Computed values

* α-quartz SiO2(10-10) with 7.6 vicinal silanols per nm², band of the antisymmetric Si-O stretch of O bonded to two Si (one mode per cell) at the reacting site after the step O-H* + SiMe3(NMe2) → O-SiMe3* + HNMe2, 1.3 nm² cell: PBEsol (remark: not checked against measurements; the product may have lower forms; rough, from few k-points) absolute IR intensity A per cell (E ∥ surface, both directions summed) 130 km/mol